{"formula": "W2IrAg", "sg": "Pmm2", "xc": "DFT (PBEsol)", "density of states within about 0.2 eV of the Fermi level [states/eV per atom]": 0.677, "mean Fermi velocity [10⁵ m/s]": 3.809}
{"formula": "MgCuPCl", "sg": "Pmm2", "case": "at 6 GPa", "xc": "r2SCAN meta-GGA", "density of states within about 0.2 eV of the Fermi level [states/eV per atom]": 0.195, "mean Fermi velocity [10⁵ m/s]": 5.295}
{"formula": "Ag2NiSn", "sg": "Pm", "xc": "DFT (PBE)", "density of states within about 0.2 eV of the Fermi level [states/eV per atom]": 0.500}
{"formula": "Ca2BiNbO6", "sg": "P4/mmm", "xc": "DFT (PBEsol)", "remark": "doubtful", "density of states within about 0.2 eV of the Fermi level [states/eV per atom]": 0.148}
{"formula": "TiMoSi2", "sg": "Pmm2", "xc": "r2SCAN meta-GGA", "density of states within about 0.2 eV of the Fermi level [states/eV per atom]": 0.426, "mean Fermi velocity [10⁵ m/s]": 5.637}
{"formula": "CdSnSSe", "sg": "P4/mmm", "xc": "DFT-LDA", "density of states within about 0.2 eV of the Fermi level [states/eV per atom]": 0.180, "mean Fermi velocity [10⁵ m/s]": 7.721}
{"formula": "Ru2Co", "sg": "C2/c", "case": "with the lattice vectors of Ru2Rh", "xc": "DFT (PBE)", "density of states within about 0.2 eV of the Fermi level [states/eV per atom]": 1.164, "spin polarisation near the Fermi level [%]": -7.06, "largest spin moment on one atom [μB]": 0.995}
{"formula": "TaWS4", "sg": "P-6m2", "case": "ε_biax = +2% in the (0001) plane, all other strains zero", "xc": "DFT-LDA", "density of states within about 0.2 eV of the Fermi level [states/eV per atom]": 0.401}